A neutral Au-on-Pt antisite (11-fold site) in Pt10AuAlP2 (Pmmm) (28-atom cell, from the pure elements) was studied in PBE, where its energy of formation equals 0.65 eV.
A neutral Mo vacancy in Ti2MoSi6 (C222, #21) (36-atom cell, chemical potentials of the pure elements) was studied in r2SCAN+rVV10, where its energy of formation equals 4.24 eV.
Within PBE, a neutral Sr self-interstitial in SrAl2Si2 (P-3m1, #164) (30-atom cell, chemical potentials of the pure elements) (remark: doubtful: it includes the strain energy of another functional's geometry) is found to have an energy of formation of 2.29 eV.
A neutral Sn vacancy in Cs2SnCl6 (Fm-3m) (36-atom cell, from the pure elements) was studied in LDA, where its energy of formation equals 8.80 eV.